DFT results

When an In atom (bonded to 6 O; 3.96 Å from the defect) at an O vacancy (charge +2; the missing O was bonded to 2 Ga and 2 Zn; nearest metals Ga at 2.1 Å, Zn at 2.2 Å, Zn at 2.3 Å, Ga at 2.3 Å and In at 3.4 Å) in InGaZnO4 quenched into the amorphous state at 3 K ps⁻¹ is calculated with r2SCAN (remark: such values missed their lab check, which had only other elements; a learned potential made the glass; the sign means little, as η is near 1), the ¹¹⁵In quadrupolar coupling constant C_Q is 163 MHz and the asymmetry parameter η of the electric field gradient tensor is 0.97.

We ran r2SCAN on the Σ21 (541)[-111] symmetric tilt grain boundary in diamond-cubic Si (remark: not checked against measurements; may depend on the cell's size) and found that its separation work is 2.84 J m⁻².

When Mo(110) with adsorbed BHCl2 is calculated with detailed balance with unit sticking on r2SCAN+rVV10//rev-vdW-DF2 (remark: the same calculation in rev-vdW-DF2 missed its lab check on binding energies), the log10 of the desorption rate constant in s⁻¹ at 200 °C is -10.5, the log10 of the desorption rate constant in s⁻¹ at 300 °C is -5.7 and the log10 of the desorption rate constant in s⁻¹ at 400 °C is -2.3.

We ran ωB97M-V//ωB97X-D3(BJ) on H atom loss from the rearranged gas-phase BaH2⁺ ion to give BaH⁺ (remark: not checked against measurements) and found that its ΔE_diss(0 K) is 1.87 eV.

We ran PBEsol on monoclinic (P21/c) HfO2 with Y on 6.25% of the cation sites, compensating vacancies on 1.56% of the O sites and uncompensated vacancies on 1.56% of the O sites (stress-free, one quasi-random Hf30Y2O62 cell) (remark: not checked against measurements) and found that its ΔE vs. Pca2_1 is -44.7 meV per formula unit.

We ran r2SCAN+rVV10 on wurtzite GaN containing 8.33 at.% boron relative to total cations ((0001) film, in-plane biaxial strain +2%, a single quasi-random Ga44B4N48 configuration) (remark: not checked against measurements) and found that its electromechanical coupling coefficient k_t² is 2.3 %.

We ran r2SCAN + defect scattering theory on Al3Y (space group P63/mmc) (remark: not checked against measurements) and found that its residual resistivity per at.% excess Al in the dilute limit, with Al_Y antisite defects is 27.9 μΩ cm.

When a C atom occupying an O lattice site neighboring a Si atom occupying a Hf lattice site in baddeleyite-type HfO2 (charge +1, spin 1/2, on the O site with 4 Hf at a mean 2.20 Å, about C1 symmetry, nucleus: O with 3 Hf at 2.01 to 2.13 Å, 3.13 Å from the atom with the most spin) is calculated with PBEsol on HSE06 geometries (remark: this charge is never the stable one), the ¹⁷O Fermi contact term is -2.91 MHz, the axial component of the ¹⁷O hyperfine tensor, (A∥ − A_iso)/2 is -2.08 MHz, the ¹⁷O CQ is 0.37 MHz and the ∫(ρ↑ − ρ↓) dV over the atom's Voronoi cell is 0.016 electrons.

We ran r2SCAN on an isolated [100] nanowire with a diameter of 0.96 nm, made of TiN (space group Fm-3m) (Ti16N16 per period, 32 atoms in total) (remark: this method missed its lab check on elements' work functions; magnetic here, unlike the bulk, perhaps spuriously) and found that its work function is 2.74 eV.

We ran rev-vdW-DF2 on r2SCAN+rVV10 geometries on the reaction Si-N + HF → Si-F + H-N of one molecule with one Si-N bond in hydrogenated amorphous silicon carbon nitride (SiCN:H) with 21 at.% H (model composition Si46N32C26H28) (for a single 1.81 Å bond selected for its low transition-state energy, attacked Si coordinated by 2 N and 2 C, leaving N by 3 Si at 95° and 130° to that bond) (remark: the same calculation in r2SCAN+rVV10 missed its lab check on reaction energies; the glass is a bond-switching model; this glass's gap and easiest reactions may be those of defects) and found that its reaction energy ΔE referenced to the isolated molecule and the bare glass, negative if favorable is -0.90 eV.

When a Ga atom (with a share of the trapped electrons; neighbours O at 1.89, 1.91 and 1.94 Å; nearest metal Zn at 2.93 Å; 2.48 Å from the defect) at interstitial H (charge -1; as a hydroxyl; nearest metals Ga at 2.5 Å, In at 2.5 Å, In at 2.6 Å, In at 2.7 Å and Zn at 2.8 Å) in amorphous In-Ga-Zn oxide (In:Ga:Zn = 1:1:4) is calculated with LAK ΔSCF on r2SCAN geometries (remark: not checked against measurements; a learned potential made the glass; it may ionize in a larger cell; metals trap two of the electrons, and in HSE06 such forms are almost never as stable as charge +1; includes a lasting rearrangement of the glass; without the cell's charged background, about 0.2 eV higher per unit of positive charge), the Ga 2p binding energy relative to the average for gallium in the defect-free film is -1.29 eV.

We ran TASK on In vacancy near the amorphous Al2O3/amorphous In3GaZn2O8 interface (2.3 Å from interface 1 on the amorphous In3GaZn2O8 side) (remark: one site in one model; the glass itself may hold the carrier; the defect moves or rebonds away from this site; the same calculation in HSE06 missed its lab check) and found that its E(+1/0) − EV, with EV of amorphous In3GaZn2O8 is 0.13 eV.